DFT results

Compound; Space group; System; Theory; Remark; Heat of formation [eV atom⁻¹]
monoclinic NbPtS₈Sn₂; P2/m, No. 10; isolated sheet, layer number N = 1; vdW-DF2; -; -0.51
hexagonal Bi₂TiZr₆; P-62m, No. 189; -; TM; doubtful: it includes the strain energy of another functional's geometry; -0.29
triclinic MoOsTe₄W; P-1, No. 2; -; GGA-PBEsol; -; -0.18
monoclinic Ga₈Ir₂NiPtSr₄; Cm, No. 8; -; PET-OMat-S (machine-learned potential); -; -0.57
orthorhombic AuCuGa₂Sc₂; Pmc2₁, No. 26; -; GGA-PBEsol; -; -0.67
tetragonal O₄PbZr; I4₁md, No. 109; -; GGA-PBEsol; -; -2.17
orthorhombic BiCaNa₃Sb₂Sr₂; Amm2, No. 38; -; AM05; doubtful: it includes the strain energy of another functional's geometry; -0.82
orthorhombic InPd₄Sb₃; Imm2, No. 44; -; PET-MAD-S 1.6 (machine-learned potential); -; -0.47